Calculated properties

| compound | symmetry | method | C44 [GPa] | ν (Hill average) | longitudinal acoustic velocity (polycrystalline average) [km/s] | aggregate shear-wave velocity V_S [km/s] | Debye temperature from elastic constants [K] |
|---|---|---|---|---|---|---|---|
| tetragonal V₄FeNi | P4/mmm | PET-OMat-S (machine-learned potential) | 66.77 | 0.384 | 5.967 | 2.590 | 375.0 |
| Pb3Si2 | R-3m | PET-OMat-S (machine-learned potential) | 11.61 | 0.338 | 2.889 | 1.429 | 148.7 |